DFT results

KSrBr3 (space group Cmcm)
functional: SevenNet-l3i5 (machine-learned potential)
enthalpy of formation: -2.09 eV atom⁻¹

SnGeTeS3 (space group P1)
functional: PBEsol+D3
remark: doubtful: it relaxed to a cell whose proportions differ from the given one's by over 8%
mean atomic volume: 26.4 Å³/atom

La3ScO6 (space group R-3)
functional: r2SCAN50
calculated VBM–CBM gap: 8.70 eV

NbRu2Fe (space group P4/mmm), (110) facet, 8.8 Å thick film
functional: LDA (VWN)
net spin moment: 0.90 μB per atom

Ti8Ta6Al (space group R-3), (10-11) facet, 11.8 Å thick film
functional: HISS
electronic density of states near the Fermi level (within about 0.2 eV): 0.675 states/eV per atom

Ti5WRu6, (001) thin film, around 13 Å thick, {110} surface in the parent cubic setting, substitutional Rh on the outermost Ru sites
functional: hybrid DFT (HSE06)
electron work function: 4.68 eV

Sc2AuAl3 (space group P63/mmc), (10-10) surface, 9.3 Å film
functional: DFT (r2SCAN)
average nearest-neighbor distance ⟨dNN⟩: 2.754 Å
height difference between the highest and lowest nuclei in the film: 8.082 Å
minimum interatomic distance: 2.509 Å

Hf4NbC2N3 (space group C2/m), neutral vacancy on the N sublattice (next to 6 Hf), supercell size: 30 atoms
functional: optB88-vdW
electronic density of states near the Fermi level (within about 0.4 eV): 0.293 states/eV per atom